Simulation summary

The (110) surface of Hf-Mo-Ru compound Hf₂MoRu in P4/mmm (6.8 Å film) was studied in mBEEF (remark: doubtful: it includes the strain energy of another functional's geometry), where its specific surface energy equals 2.4 J/m². The (010) surface of scandium bismuth selenide ScBi₃Se₆ in P2₁/m (8.0 Å film) was studied in hybrid DFT (HSE06) (remark: doubtful: it includes the strain energy of another functional's geometry), where its specific surface energy equals 0.3 J/m². Within MACE-MPA-0 (machine-learned potential), the (010) surface of Ca-Co-Ga compound Ca₃Co₄Ga₂ in C2/m (4.1 Å film) is found to have a specific surface energy of 1.0 J/m². Within PET-OMAD-S (machine-learned potential), the (001) surface of Rh-Zn compound Rh₂Zn in I4/mmm (10.9 Å film) is found to have a specific surface energy of 2.8 J/m².